Q: What does r2SCAN+D3(BJ) give for ordered CrS₁.₅Se₀.₅ (P3m1) (remark: doubtful: the gap is so narrow that the bands may be inverted)?
A: The hole effective mass (harmonic mean over directions) is 2.092 m_0.

Task: estimate the LDA result for zinc-blende Si₀.₅Ge₀.₅ (remark: doubtful: it includes the strain energy of another functional's geometry).
Answer: total-energy difference E − E(ordered P4322) 3.412 meV atom⁻¹

Q: What does WC give for TiMoAl6 (C2/m) (remark: doubtful: it includes the strain energy of another functional's geometry)?
A: The ΔHf is -0.37 eV per atom.

Q: What does PBEsol give for hexagonal La2O3 (P-3m1) (+1% uniaxial strain along [11-20]) (remark: doubtful)?
A: The electron effective mass m* is 1.27 m_0.

Task: estimate the TM result for rutile molybdenum(IV) oxide ((110) in-plane biaxial strain of +0.75%).
Answer: calculated Eg 0.00 eV

Task: estimate the r2SCAN result for Co₅Ni₃Pt₂ intermetallic (Amm2) (remark: doubtful: it includes the strain energy of another functional's geometry).
Answer: ΔHf -0.03 eV per atom

Task: estimate the HSE06+D3 result for titanium(II) chloride (TiCl₂) (Fmm2) ((010) in-plane biaxial strain of +0.5%) (remark: doubtful).
Answer: hole effective mass (harmonic mean over directions) 0.653 m_0

Task: estimate the r2SCAN result for NaBeSb (sodium beryllium antimonide) (P4/nmm).
Answer: ΔHf -0.26 eV per atom

Q: What does r2SCAN give for CaPtGa6 (P4/mmm) (-1% biaxial strain in the (001) plane)?
A: The lattice parameter along the a axis is 4.252 Å, the lattice constant c is 8.273 Å, the density is 7.257 g cm⁻³, the mean nearest-neighbour (NN) spacing is 2.615 Å, the shortest Ca–neighbor distance in the first coordination shell is 3.243 Å and the longest Ca bond length in the first coordination shell is 3.439 Å.

Task: estimate the r2SCAN result for MgTiCdGa intermetallic (Pmmm) ((010) in-plane biaxial strain of -1%).
Answer: cell volume per atom 17.5 Å^3/atom

Q: What does HSE06 give for Ta₅Ag₃ intermetallic (Cmm2)?
A: The N(E) within ~0.2 eV of EF is 0.652 states/eV per atom.

Task: estimate the MACE-MPA-0 (machine-learned potential) result for CrAgTe₄ (chromium silver telluride) (P2/m).
Answer: incompressibility 25 GPa

Q: What does SevenNet-0 (machine-learned potential) give for TiCrIr₆ intermetallic (P6̄m2) (remark: without LO-TO splitting)?
A: The highest Γ-point phonon frequency is 221 cm^-1.

Q: What does r2SCAN+rVV10 give for C42H24N16O2 (P-1) (remark: doubtful: the cell isn't fully relaxed)?
A: The ΔHf is 0.07 eV per atom.

Task: estimate the PBEsol+DMFT result for nickel monosilicide (NiSi) (Pmmn) (under +3.38% shear between [001] and [010]).
Answer: maximum PM-phase persistent d-shell moment 0.000 μ_B, maximum equal-time d-shell moment 0.968 μ_B and quasiparticle mass enhancement 1.112

Q: What does BEEF-vdW give for RbCl₂ (rubidium chloride) (I4/mmm)?
A: The electron effective mass m* is 1.65 m_0.

Task: estimate the mBEEF result for Sr₂MgH₆ (strontium magnesium hydride) (P3̄m1) (+1% uniaxial deformation along [112̄0]).
Answer: cell volume per atom 12.7 Å^3/atom

Task: estimate the r2SCAN result for Ti₅C₄N (Immm) ((010) in-plane biaxial strain of +1.5%).
Answer: calculated Eg 0.00 eV

Q: What does r2SCAN+rVV10 give for PbZnS₂ (lead zinc sulfide) (I4̄2d)?
A: The calculated lowest direct bandgap is 1.677 eV.

Q: What does PBEsol give for YCoFeGe₂ (yttrium cobalt iron germanide) (I4̄m2)?
A: The calculated Eg is 0.00 eV.

Q: What does PBE0 give for ordered Mg₀.₅Zn₀.₅GaAlO₄ (Imm2)?
A: The calculated lowest direct bandgap is 6.170 eV and the median optical transition energy E_med is 14.14 eV.

Q: What does HSE06+D3 give for YZnPSe (R3̄m) (in the YZnPS lattice)?
A: The mean nearest-neighbour (NN) spacing is 2.562 Å and the average distance from the Se site to its 3 nearest neighbors is 2.703 Å.

Q: What does r2SCAN give for ordered MoSe₁.₅Te₀.₅ (Cm) (remark: doubtful: it includes the strain energy of another functional's geometry)?
A: The ΔHf is -0.54 eV per atom.

Task: estimate the PET-OMat-S (machine-learned potential) result for HfIr intermetallic (P4/mmm).
Answer: Hill shear modulus 57.14 GPa, Young's modulus (Voigt–Reuss–Hill average) 156.7 GPa, c11 273.6 GPa, c12 141.5 GPa, c13 180.7 GPa and c33 282.6 GPa

Task: estimate the PBEsol result for Cd5OSe4 (I-4m2) (remark: without LO-TO splitting).
Answer: highest Γ-point phonon frequency 345 cm^-1

Q: What does r2SCAN give for ordered Zr₀.₇₅Ti₀.₂₅Se (Fdd2) ((100) in-plane biaxial strain of -1.6%)?
A: The lattice parameter along the a axis is 12.37 Å, the lattice constant b is 14.31 Å, the lattice constant c is 6.907 Å, the density is 6.924 g cm⁻³, the mean nearest-neighbour (NN) spacing is 2.677 Å and the shortest Se–neighbor distance in the first coordination shell is 2.653 Å.

Q: What does GAM give for IrCo₂PdGa₄ intermetallic (R3̄m)?
A: The magnetization M is 0.23 μB/atom.

Task: estimate the HSE06 result for SrCaPb2Se4 (Imma).
Answer: cell volume per atom 29.2 Å^3/atom

Task: estimate the MACE-MPA-0 (machine-learned potential) result for VIrSi (vanadium iridium silicide) (P6̄2m).
Answer: softest optical mode frequency at q = 0 (negative if unstable) 93.73 cm^-1

Q: What does r2SCAN give for Hf₆CrSn₂ intermetallic (P6̄2m) ((101̄0) in-plane biaxial strain of +1.2%)?
A: The lattice constant c is 3.529 Å, the density is 11.96 g cm⁻³, the mean nearest-neighbour (NN) spacing is 2.798 Å, the shortest Cr–neighbor distance in the first coordination shell is 2.568 Å, the longest Cr bond length in the first coordination shell is 2.623 Å and the lattice strain perpendicular to the (101̄0) planes is -1.691 %.

Task: estimate the r2SCAN result for Co₃Cu₃Sn₂ intermetallic (Pm) (remark: doubtful: the cell isn't fully relaxed).
Answer: N(E) within ~0.2 eV of EF 0.564 states/eV per atom, spin polarisation in the vicinity of the Fermi level -38.71 % and highest spin magnetic moment among all atomic sites 1.470 μ_B

Task: estimate the HSE06+D3(BJ) result for VPtS₄ (vanadium platinum sulfide) (Cm) (120° spin-spiral state).
Answer: highest spin magnetic moment among all atomic sites 1.104 μ_B